DFT results

| Crystal | Space group | Functional | Result | lab value |
|---|---|---|---|---|
| RbLuHgF₆ | P6̄, hexagonal | HSE06 | calculated least direct gap 5.31 eV | - |
| sodium hexafluorobismuthate (NaBiF₆) | R3̄, rhombohedral | r2SCAN | energy to give off F2 2.22 eV per molecule; mass that the first step gives off as F2 11.0 % | - |
| Cr₃O₇ | Immm, orthorhombic | r2SCAN+U | density 4.15 g/cm³; energy above competing phases 135 meV/atom; states at Fermi level 0.23 per eV per atom | - |
| magnesium bromide (MgBr₂) | P3̄m1, trigonal | PBE | formation energy -1.51 eV/atom | MgBr2 (CdI2 type, P-3m1): formation enthalpy = -524 kJ/mol |